Computed values

Within HSE06 hybrid DFT, La2Sc2Sn2N (I4/mmm) is found to have a lowest optical phonon frequency at Γ (imaginary shown as negative) of 78.79 1/cm. Within GGA-PBEsol, Cs2AgAuTe2 (P-6m2) is found to have a lowest optical phonon frequency at Γ (imaginary shown as negative) of 31.22 1/cm. HfPt₂SSe₅ (P3m1, no. 156) was studied in rVV10, where its lowest optical phonon frequency at Γ (imaginary shown as negative) equals 22.20 1/cm. RbBeAs (P6̄m2, no. 187) was studied in GGA-PBEsol, where its lowest optical phonon frequency at Γ (imaginary shown as negative) equals 81.83 1/cm.